First-principles data

crystal & space group & system & functional & remark & result & experimental value \\
\hline
cubic Ba2BiTaO6 & No. 225 & -1.5% uniaxial strain along [001] & DFT-PBEsol & - & direction-averaged hole mass mh (harmonic mean) 0.356 m_0 & - \\
cubic LaAlO3 & Pm-3m & - & WC & doubtful & direction-averaged hole mass mh (harmonic mean) 0.906 m_0 & - \\
InSe & - & sheet, -1.5% biaxial strain in its plane & DFT (LDA) & - & direction-averaged hole mass mh (harmonic mean) 4.864 m_0 & - \\
Na3SbO4 (sodium orthoantimonate) & No. 218 & +2% biaxial strain in the (111) plane, other dimensions held & PW91 & - & direction-averaged hole mass mh (harmonic mean) 3.379 m_0; E_strain 3.397 meV/atom; avg. in-plane stress (+ = tension) 1.604 GPa & - \\
beta-Zn2V2O7 & C2/m & +2% biaxial strain in the (010) plane & PBE+U & doubtful & direction-averaged hole mass mh (harmonic mean) 2.675 m_0 & - \\
Pb2ZrHfSe6 & No. 8 & - & DFT-PBE & - & direction-averaged hole mass mh (harmonic mean) 0.455 m_0 & - \\
TiSi2GeO8 & No. 2 & on the lattice of SnSi2GeO8 & DFT (LDA) & - & direction-averaged hole mass mh (harmonic mean) 1.504 m_0 & - \\
Li2TaNbO6 & No. 148 & -1% uniaxial strain along [11-20] & DFT-PBEsol & doubtful & direction-averaged hole mass mh (harmonic mean) 1.669 m_0 & - \\
HfZr3O8 & I-42m & +1.6% biaxial strain in the (110) plane, other dimensions held & DFT-PBE & doubtful & direction-averaged hole mass mh (harmonic mean) 1.415 m_0 & - \\
PbSn3O4 & Cm & at 0.5 GPa & GLLB-SC & - & direction-averaged hole mass mh (harmonic mean) 1.866 m_0 & - \\
GeSi3 & No. 10 & - & DFT-PBE & doubtful: the gap is so narrow that the bands may be inverted & direction-averaged hole mass mh (harmonic mean) 0.203 m_0 & - \\
Cs2Sn2Cl3Br3 & Pmm2 & +2.4% biaxial strain in the (001) plane, other dimensions held & DFT-r2SCAN & - & direction-averaged hole mass mh (harmonic mean) 0.188 m_0; E_strain 4.530 meV/atom; avg. in-plane stress (+ = tension) 0.736 GPa & - \\
Se (selenium) & No. 152 & -1% uniaxial strain along [11-20] & PBE+D3(BJ) & - & direction-averaged hole mass mh (harmonic mean) 0.231 m_0; E_strain 0.207 meV/atom; uniaxial stress (tension positive) -0.244 GPa & unstrained Se (trigonal, P3121): hole mass = 1.4 m_e (density-of-states) \\
SeI2 (selenium diiodide) & No. 136 & - & rev-vdW-DF2 & - & direction-averaged hole mass mh (harmonic mean) 0.869 m_0 & - \\
Pb4SnSe3Te2 & Cm & - & DFT-PBE & doubtful & direction-averaged hole mass mh (harmonic mean) 0.115 m_0 & - \\
Zn5Se4Te & No. 119 & +1.5% shear strain between [110] and [001] & DFT-PBEsol & - & direction-averaged hole mass mh (harmonic mean) 0.217 m_0; E_strain 0.620 meV/atom; τ_shear 0.558 GPa & - \\
HfSi3O8 & No. 5 & +1.6% uniaxial strain along [001], other dimensions held & WC & doubtful & direction-averaged hole mass mh (harmonic mean) 1.957 m_0 & - \\
InGaAl2N4 & No. 6 & - & optB88-vdW & - & direction-averaged hole mass mh (harmonic mean) 1.026 m_0 & - \\
GaAl2As3 & P3m1 & - & DFT-PBE & - & direction-averaged hole mass mh (harmonic mean) 0.182 m_0 & - \\
cubic HfO2 & Fm-3m & at 6 GPa & DFT-PBE & - & direction-averaged hole mass mh (harmonic mean) 0.732 m_0 & - \\
MnBiS2Cl & No. 12 & - & SCAN & - & direction-averaged hole mass mh (harmonic mean) 0.609 m_0; largest on-site spin moment 4.478 μ_B & - \\
InAlB2N4 & No. 156 & - & DFT-r2SCAN & - & direction-averaged hole mass mh (harmonic mean) 0.853 m_0 & - \\
W3MoSe8 & Imm2 & +1% biaxial strain in the (001) plane & r2SCAN+rVV10 & - & direction-averaged hole mass mh (harmonic mean) 0.831 m_0 & - \\
Si2CO6 & No. 5 & - & DFT (LDA) & - & direction-averaged hole mass mh (harmonic mean) 2.829 m_0 & - \\